* ZrSSe in P3m1, Se-site Cl (site 5 of 5), substituted fraction x = 1/15: DD-r2SCANH (remark: doubtful) calculated widest gap near the Fermi level 0.818 eV, net spin moment of the cell 0.500 μB, largest spin moment on one atom 0.107 μB; vs experiment: ZrSSe (P-3m1): band gap 1.46 eV (single crystal, n-type, approximate)
* CoSi31 (cobalt silicide) in P1, middle one of the dopant pairs: DFT-HSE06 (remark: doubtful) calculated widest gap near the Fermi level 0.359 eV, calculated gap between filled and empty levels 0.359 eV
* CdZn2S3 (cadmium zinc sulfide) in Imm2, neutral Zn-on-Cd antisite, 30-atom simulation cell: DFT-HSE06 calculated widest gap near the Fermi level 2.810 eV, calculated gap between filled and empty levels 2.810 eV
* BaLa2RuO6 in R-3, neutral Ba-on-La antisite, 40-atom cell: DFT-HSE06 (remark: doubtful) calculated widest gap near the Fermi level 1.441 eV
* SnC2O4 in C2/c, Sn-site Pb, substituted fraction x = 1/6: DSH calculated widest gap near the Fermi level 5.217 eV, calculated gap between filled and empty levels 5.217 eV
* In3GaAl3N7 (indium gallium aluminum nitride) in Cm: DFT (LDA) calculated widest gap near the Fermi level 1.180 eV, calculated gap between filled and empty levels 1.180 eV
* LiAgAl2S4 (lithium silver aluminum sulfide) in I-4, neutral vacancy on the Al sublattice (site 2 of 2), 32-atom simulation cell: SOGGA calculated widest gap near the Fermi level 2.623 eV, calculated gap between filled and empty levels 0.000 eV
* NaSr3RuO6 (sodium strontium ruthenium oxide) in R-3c: DFT-HSE06 (remark: not the ground state) calculated widest gap near the Fermi level 2.466 eV, calculated gap between filled and empty levels 2.466 eV, largest spin moment on one atom 1.866 μB
* MgNiO2 in Pmmm, Mn substituting for Ni, 1 in 8: GW (G₀W₀@r2SCAN) calculated widest gap near the Fermi level 3.165 eV, calculated gap between filled and empty levels 3.165 eV
* Sn2Si5 (tin silicide) in C2/m: DFT-r2SCAN calculated widest gap near the Fermi level 0.327 eV, calculated gap between filled and empty levels 0.327 eV
* ordered Cs0.5Rb0.5S in Imm2, S-site Se, 4.17% Se substitution: DFT-HSE06 calculated widest gap near the Fermi level 2.736 eV, calculated gap between filled and empty levels 2.736 eV
* Zn2GeSi2O8 in P-1, neutral vacancy on the O sublattice (site 2 of 4), 26-atom simulation cell: WC calculated widest gap near the Fermi level 2.963 eV, calculated gap between filled and empty levels 2.963 eV
* K2NaLiTe2 in P-4m2: TASK calculated widest gap near the Fermi level 4.724 eV, calculated gap between filled and empty levels 4.724 eV
* Ge in P-3m1, Mo on a lattice site, substituted fraction x = 1/36: B3LYP calculated widest gap near the Fermi level 1.309 eV, calculated gap between filled and empty levels 1.309 eV, net spin moment of the cell 2 μB, largest spin moment on one atom 1.613 μB
* Ga3Al4P6Sb in R3m: r2SCAN0 calculated widest gap near the Fermi level 1.335 eV, calculated gap between filled and empty levels 1.335 eV
* ordered Sn0.5GeSi1.5N4 in R3m, Ge-site Bi (4-fold site), substituted fraction x = 1/4: DD-RSH-CAM (remark: doubtful) calculated widest gap near the Fermi level 0.440 eV